r2SCAN meta-GGA gives Ca4PbSe4Te in I4/m a lowest q = 0 optical phonon frequency ν_opt (minus sign if imaginary) of 53.79 1/cm, a ⟨ε∞⟩ of 7.163, a directionally averaged long-wavelength refractive index of 2.676 and a signed birefringence (nε − nω) of 0.553.

DFT-LDA gives ordered NiSn1.25Ge0.75 in P-43m a cell volume per atom of 17.6 A^3/atom.

MACE-MPA-0 (machine-learned potential) gives Pt2RuSc3 in P4/mmm a cell volume per atom of 17.3 A^3/atom.

TASK predicts that BrO6PtRb in P312 has an electron effective mass of 3.68 mₑ.

HSE06+D3(BJ) predicts that As3SbSe2Te4 in R3m has a cell volume per atom of 25.3 A^3/atom.

DFT (PBEsol) gives Fe3S4Ti2 in Cm an electronic density of states near the Fermi level (within about 0.4 eV) of 0.718 states/eV per atom, a spin polarisation of the electronic states near the Fermi level of -27.14 %, a Hill-averaged shear modulus GH of 58.99 GPa, a Hill-averaged Young's modulus of 148.5 GPa, a largest normal-mode wavenumber at the simulation cell's Brillouin-zone center of 419.4 1/cm and a largest atomic spin magnetic moment of 2.077 μB.

DFT (PBEsol) gives Pt2SrZn3 in P6/mmm a bulk resistivity at room temperature of 10.6 μΩ cm.

r²SCAN+D3(BJ)-ATM predicts that Ag2GeO6Te in R3 has an electron effective mass of 0.28 mₑ.

DFT (PBEsol) predicts that Al2N3Sc in P-6m2 (-1.5% uniaxial strain along [1-100]) (remark: without LO-TO splitting) has a highest Γ-point phonon frequency of 766 1/cm.

r2SCAN meta-GGA gives GeSi10C in P3m1 (-2% biaxial strain in the (0001) plane) a perpendicular strain ε⊥ along the (0001) normal of 0.813 %.

r²SCAN+rVV10 gives HfOTi in P3m1 (on the lattice of HfZrO) an electronic density of states near the Fermi level (within about 0.2 eV) of 0.318 states/eV per atom and a ⟨vF⟩ of 4.702 10⁵ m/s.

rSCAN predicts that Ca2ScO3 in Immm has a formation energy from the elements of -3.18 eV per atom.

DFT (PBEsol) gives vacancy-ordered double perovskite cesium tellurium chloride a Hill-averaged shear modulus GH of 6.18 GPa, a Hill-averaged Young's modulus of 15.63 GPa, a single-crystal elastic constant C11 of 17.65 GPa, a single-crystal elastic constant C12 of 7.77 GPa and a single-crystal elastic constant C44 of 7.18 GPa.

DFT-LDA predicts that Al4Sb3As in Pm-3m (remark: doubtful) has an electronic density of states near the Fermi level (within about 0.4 eV) of 0.467 states/eV per atom.

PBE0 gives Hg2PbS3 in Cc (remark: doubtful: it relaxed to a cell whose proportions differ from the given one's by over 8%) a computed band gap Eg of 2.56 eV.

HSE06 hybrid DFT gives Zn4AsPN6 in Cm a formation energy from the elements of -0.24 eV per atom.

r2SCAN meta-GGA predicts that Y2S3 in Fddd has a lowest q = 0 optical phonon frequency ν_opt (minus sign if imaginary) of 53.21 1/cm, a ⟨ε∞⟩ of 5.358 and a directionally averaged long-wavelength refractive index of 2.315. In the lab, Y2S3 (P21/m) shows a refractive index of 2.61 (at 589 nm, only one index listed).

PBEsol+DMFT gives BLaNiRh2 in P4/mmm a largest persistent d-electron local moment in the paramagnet of 0.000 μB, a largest equal-time local magnetic moment of any d shell of 1.204 μB and a QP mass enhancement of 1.125.

DFT (PBEsol) predicts that CsTlTe in P3m1 has a single-crystal elastic constant C33 of 16.23 GPa, a single-crystal elastic constant C44 of 11.27 GPa, a Poisson's ratio (Hill) of 0.337, a polycrystalline longitudinal sound velocity of 1.932 km s⁻¹, a speed of sound (shear waves, polycrystal) of 0.958 km s⁻¹ and an elastic-constant Debye temperature TD of 90.87 K.

DFT (PBEsol) predicts that Cd2Zn2STe3 in Pmm2 (remark: doubtful) has a ⟨ε∞⟩ of 8.663, an average lattice thermal conductivity at room temperature of 4.465 W/mK, an orientation-averaged phonon thermal conductivity at room temperature for isotopically pure material of 4.547 W/mK and a directionally averaged long-wavelength refractive index of 2.943.

DFT-LDA gives BaPdZnIn in R3m a formation energy from the elements of -0.45 eV per atom.

HSE06+D3(BJ) gives GeS3Se7Zr4 in P3m1 (on the lattice of HfZr4S3Se7) a computed band gap Eg of 0.35 eV.

MACE-MPA-0 (machine-learned potential) predicts that ordered Hf0.5Ti0.5Li in P4mm has a Hill-averaged shear modulus GH of 18.63 GPa, a Hill-averaged Young's modulus of 48.19 GPa, a single-crystal elastic constant C11 of 118.5 GPa, a single-crystal elastic constant C12 of -0.38 GPa, a single-crystal elastic constant C13 of 24.70 GPa and a single-crystal elastic constant C33 of 41.10 GPa.

r²SCAN+rVV10 predicts that Cu2InLaO4 in P-3m1 (+3% biaxial strain in the (0001) plane, other dimensions held) has an E(ε) − E(0) of 19.27 meV/atom and an avg. in-plane stress (+ = tension) of 6.086 GPa.

DFT (PBEsol) predicts that CsRb3Te2 in P-4m2 has a hole effective mass (harmonic mean over directions) of 1.905 mₑ, a Hill-averaged shear modulus GH of 5.14 GPa, a Hill-averaged Young's modulus of 13.55 GPa, a single-crystal elastic constant C11 of 19.10 GPa and a single-crystal elastic constant C12 of 9.51 GPa.

DFT (PBEsol) gives LaNa2S3ScSe in Pm (+2% biaxial strain in the (010) plane, other dimensions held) (remark: without LO-TO splitting) a highest Γ-point phonon frequency of 265 1/cm.

r²SCAN+D3(BJ) gives CsF3Ta in Pm-3m (on the lattice of CsVF3) (remark: doubtful: a missing or small moment may come from starting with too little spin, or none) a computed band gap Eg of 0.00 eV.

r²SCAN+SOC gives IrSbP in P21/c (+3% biaxial strain in the (001) plane) a computed direct gap Eg,dir of 0.890 eV.

DFT (PBEsol) gives hcp rhodium in P63/mmc (at 8 GPa) an ab-plane electron-phonon resistivity at room temperature of 8.259 μΩ cm, a phonon resistivity ρph parallel to c at room temperature of 5.394 μΩ cm, an electron-phonon coupling strength λ of 0.442 and an electron mean free path λ (300 K) of 6.006 nm. When Rh (Fm-3m) at ambient pressure is measured, the electron–phonon coupling constant is 0.27 (empirical, from tunnelling, Tc and specific heat). When Rh (fcc, Fm-3m) at ambient pressure is measured, the resistivity is 4.33 μΩ cm (273.15 K, ideal resistivity, impurity part subtracted). When Rh (phase not stated) at ambient pressure is measured, the resistivity is 4.3 μΩ cm (293 K, soft).

r2SCAN meta-GGA gives Cl2Rb in C2/m (on the lattice of CsCl2) (remark: without LO-TO splitting) a highest Γ-point phonon frequency of 368 1/cm.

HSE06 hybrid DFT predicts that MoRh in P2/m has a formation energy from the elements of -0.22 eV per atom.

r2SCAN meta-GGA predicts that PdY in Cmcm (+1.2% uniaxial strain along [010]) has a lowest q = 0 optical phonon frequency ν_opt (minus sign if imaginary) of 91.17 1/cm.